DFT results

DFT-PBEsol gives a 5-atom Al cluster on hydroxylated monoclinic HfO2(-111), with 2.3 terminal OH and 2.3 bridging OH per nm² (lowest form found, unreacted with the surface) (remark: the same calculation in r2SCAN+rVV10 missed its lab check; rests on an intact structure that is metastable against reacting with the surface) a fragmentation energy into adsorbed clusters of 3 and 2 atoms of 1.38 eV.